Simulation summary

| Compound | Symmetry | System | Theory | Electron affinity [eV] | measured |
|---|---|---|---|---|---|
| (110) Cs5HF4 surface | I4/m, tetragonal | 6.7 Å thick | HSE | 0.55 | - |
| (100) CuSn2GaO4 surface | C2/m, monoclinic | 16.9 Å thick | r²SCAN | 3.32 | - |
| BiSb3Se6 | P21/m | (010) surface, 8.0 Å film | HISS+SOC | 4.15 | - |
| (001) BiInO3 surface | Pnma, orthorhombic | 11.2 Å thick | GGA-PBEsol | 2.95 | - |
| zinc-blende InP | F-43m | (110) surface, 6.2 Å film | r²SCAN | 4.50 | electron affinity 4.38 eV (single crystal, (110) face, photoelectric threshold minus gap) |
| (11-20) MgCd4Se2Te3 surface | R3m, rhombohedral | 6.7 Å thick | DFT-LDA | 3.84 | - |
| Na3Ba3As2Bi | - | film, in (10-10) orientation,, ≈7-Å-thick layer with the outermost Ba substituted by Sr, indices in the ordered crystal's lattice basis | optB88-vdW | 2.76 | - |
| Hf2SnSe6 | P-31m, trigonal | ultrathin sheet, 3 monolayers | HSE12 | 5.51 | - |